First-principles data

a-SiO2 with an OH site density of 4.1 sites/nm², reaction O-H* + HfCl4 → O-HfCl3* + HCl at a full inhibitor layer of phenylphosphonic acid (bound by PhPO3H2 + OH* → PC6H6O3* + H2O; 3.4 per nm²), 1.45 nm² cell by rev-vdW-DF2//r2SCAN+rVV10 (remark: not checked against measurements; a surface atom is drawn up, over an unknown barrier; one patch of a glass that a learned potential made; the slab has a lower form) => reaction energy (from the separated reactants to the separated products) -0.21 eV
TiN (100), bare, reaction [CH2O3S]H* + RuO4 → [CH2O3S]ORuO2(OH)* at a full inhibitor layer of methanesulfonic acid (bound by MeSO3H → CH3SO3* + ½ H2; 5.6 per nm²), 1.78 nm² cell by rev-vdW-DF2//r2SCAN+rVV10 (remark: not checked against measurements) => reaction energy (from the separated reactants to the adsorbed products) -0.64 eV
OH-covered m-HfO2(-111) (terminal hydroxyls: 2.3 nm⁻², bridging hydroxyls: 2.3 nm⁻²), reaction O-H* + MoCl5 → O-MoCl4* + HCl (with that O pulled off the surface), 1.31 nm² cell by rev-vdW-DF2//r2SCAN+rVV10 (remark: not checked against measurements; other bonds change too) => reaction energy (from the separated reactants to the adsorbed products) -2.76 eV, reaction energy (from the separated reactants to the separated products) -2.37 eV, desorption energy of the gaseous product 0.39 eV
bare W(110) slab, reaction Hf(NO3)4 → HfN4O12* (with its ring open) at a full inhibitor layer of aniline (bound by aniline → C6H6N* + ½ H2; 2.7 per nm²), 1.48 nm² cell by optB88-vdW//r2SCAN+rVV10 (remark: not checked against measurements; the inhibitors move aside, over an unknown barrier) => reaction energy (from the separated reactants to the adsorbed products) -5.02 eV
bare cubic TaN(100), distorted, reaction Ru(EtCp)(NC4H4) → Ru(EtCp)* + NC4H4* (Ru(EtCp)(NC4H4) = (ethylcyclopentadienyl)(pyrrolyl)ruthenium), 1.54 nm² cell by r2SCAN+rVV10 (remark: not checked against measurements; a structure isn't fully relaxed; the ideal slab's distortion is peculiar to this cell) => reaction energy (from the separated reactants to the adsorbed products) -3.65 eV
β-Si3N4(0001) with 6.0 OH and 6.0 NH per nm², carrying the product of O-H* + MoCp2H2 → O-MoH(C5H5)2* + H2, reaction MoH(C5H5)2* + H2 → MoH2(C5H5)* + CpH, 1.50 nm² cell by rev-vdW-DF2//r2SCAN+rVV10 (remark: not checked against measurements; the gaseous product is hardly bound there; the slab has a lower form) => reaction energy (from the separated reactants to the adsorbed products) 1.95 eV
Ge(100)-(2×1), with one H on each dimer atom, reaction Ge-H* + MoCl5 → Ge-MoCl4* + HCl, 1.28 nm² cell by r2SCAN+rVV10 (remark: not checked against measurements) => reaction energy (from the separated reactants to the adsorbed products) -0.80 eV, reaction energy (from the separated reactants to the separated products) -0.55 eV, desorption energy of the gaseous product 0.25 eV
bare Cu(111) slab, reaction CoCp(CO)2 → Co(C5H5)(CO)* + CO* (CoCp(CO)2 = dicarbonyl(cyclopentadienyl)cobalt) at a full inhibitor layer of acetylacetone (enol) (bound by Hacac → C5H7O2* + ½ H2; 2.7 per nm²), less one molecule per cell,, 1.48 nm² cell by rev-vdW-DF2//r2SCAN+rVV10 (remark: not checked against measurements; the inhibitors move aside, over an unknown barrier) => reaction energy (from the separated reactants to the adsorbed products) -0.93 eV
bare Ru(0001), reaction imidazole → C3H3N2* + H* (by C-H scission), 1.01 nm² cell by RPBE//r2SCAN+rVV10 (remark: not checked against measurements) => reaction energy (from the separated reactants to the adsorbed products) -0.68 eV
a-InGaZnO4 with an OH site density of 6.9 sites/nm², reaction Ru(PhEt)(Et-chd) → Ru(PhEt)* + Et-chd (Ru(PhEt)(Et-chd) = (1-ethyl-1,4-cyclohexadiene)(ethylbenzene)ruthenium), 1.16 nm² cell by optB88-vdW//r2SCAN+rVV10 (remark: not checked against measurements; one patch of a glass that a learned potential made; the slab has a lower form) => reaction energy (from the separated reactants to the adsorbed products) -0.84 eV, reaction energy (from the separated reactants to the separated products) 0.16 eV, reaction energy (from the separated reactants to the separated products, with the surface annealed) -0.10 eV, desorption energy of the gaseous product 1.00 eV
bare Mo(110) slab, reaction ZnEt2 → ZnEt* + Et* (ZnEt2 = diethylzinc) at a full inhibitor layer of butanethiol (bound by BuSH → C4H9S* + ½ H2; 5.9 per nm²), less one molecule per cell,, 1.54 nm² cell by optB88-vdW//r2SCAN+rVV10 (remark: not checked against measurements) => reaction energy (from the separated reactants to the adsorbed products) -1.13 eV
amorphous MoO3 with 4.1 OH per nm² (a model of molybdenum's native oxide), carrying the product of O-H* + Ru(EtCp)(NC4H4) → O-Ru(EtCp)* + pyrrole, reaction Ru(EtCp)* + H2 → RuH(EtCp)* + H* (with that H on an atom that held the fragment), 1.46 nm² cell by rev-vdW-DF2//r2SCAN+rVV10 (remark: not checked against measurements; one patch of a glass that a learned potential made; the precursor's own reaction is doubtful) => reaction energy (from the separated reactants to the adsorbed products) -0.10 eV
hydroxylated wurtzite ZnO(0001), with 5.6 bridging OH per nm², reaction MoCl5 → MoCl4* + Cl* at a full inhibitor layer of aniline (bound by aniline + OH* → C6H6N* + H2O; 4.9 per nm²), less one molecule per cell,, 1.44 nm² cell by rev-vdW-DF2//r2SCAN+rVV10 (remark: not checked against measurements; in the adsorbed product the ligand only bridges to the surface; other bonds change too; the inhibitors move aside, over an unknown barrier; the polar slab has an unscreened field) => reaction energy (from the separated reactants to the adsorbed products) -0.68 eV
amorphous WO3 slab with a surface OH density of 4.1 per nm², modeling the native oxide on tungsten, reaction O-H* + HfCl4 → O-HfCl3* + HCl at a full inhibitor layer of trimethoxy(propyl)silane (bound by Si(nPr)(OMe)3 + H* → SiC5H13O2* + CH4O; 2.0 per nm²), less one molecule per cell,, 1.46 nm² cell by ωB97M-V//r2SCAN+rVV10 (remark: not checked against measurements; one patch of a glass that a learned potential made; other bonds change too) => reaction energy (from the separated reactants to the adsorbed products) -0.76 eV, reaction energy (from the separated reactants to the separated products) -0.49 eV
bare a-Al2O3, reaction [C6H6N]* + Ru(tmm)(CO)3 → [C6H6N]Ru(tmm)(CO)2* + CO (Ru(tmm)(CO)3 = tricarbonyl(trimethylenemethane)ruthenium) at a full inhibitor layer of aniline (bound by aniline → C6H6N* + H*; 2.7 per nm²), 1.11 nm² cell by ωB97M-V//r2SCAN+rVV10 (remark: not checked against measurements; one patch of a glass that a learned potential made) => reaction energy (from the separated reactants to the adsorbed products) 0.16 eV, reaction energy (from the separated reactants to the separated products) 0.36 eV
w-CoO(0001) with a bridging OH density of 5.7 × 10¹⁴ cm⁻² (Co native oxide model), reaction O-H* + Ru(tmm)(CO)3 → O-Ru(CO)3(tmm·H)* (Ru(tmm)(CO)3 = tricarbonyl(trimethylenemethane)ruthenium) at a full inhibitor layer of aniline (bound by aniline + OH* → C6H6N* + H2O; 3.6 per nm²), less one molecule per cell,, 1.40 nm² cell by optB88-vdW//r2SCAN+rVV10 (remark: not checked against measurements; other bonds change too; this method nearly closes the oxide's gap) => reaction energy (from the separated reactants to the adsorbed products) -0.25 eV